DFT results

formula  case  theory  remark  nuclear quadrupole coupling constant C_Q of ¹⁷O [MHz]  η (EFG)
amorphous InGaZnO4 of low density (5.53 g/cm³)  O atom (bonded to 1 In and 2 Ga; 2.97 Å from the defect) at an O vacancy (charge +2; the missing O was bonded to 1 In and 2 Ga; nearest metals In at 2.3 Å, Ga at 2.5 Å, Zn at 2.9 Å, Ga at 3.1 Å and Ga at 3.5 Å)  r2SCAN meta-GGA  such values missed their lab check; a learned potential made the glass  3.71  0.61